DFT-PBEsol run on polar orthorhombic (Pca21) HfO2 with N on 3.12% of the anion sites and compensating vacancies on 1.56% of the O sites, (001) film at 0% biaxial strain, Hf32O61N2 cell, single domain, axis 1 the long one and 3 along the polarization as counted from fluorite (remark: not checked against measurements) finished: C11 = 393 GPa, C22 = 394 GPa, C33 = 398 GPa, C23 = 134 GPa, C13 = 122 GPa, C12 = 154 GPa
hybrid DFT (HSE06) run on polar orthorhombic (Pca21) Hf0.5Zr0.5O2 with N on 3.12% of the anion sites and F on 3.12% of the anion sites, stress-free, one quasi-random Hf16Zr16O60N2F2 cell, single domain, axis 1 the long one and 3 along the polarization as counted from fluorite (remark: not checked against measurements) finished: C11 = 370 GPa, C22 = 412 GPa, C33 = 413 GPa, C23 = 135 GPa, C13 = 105 GPa, C12 = 140 GPa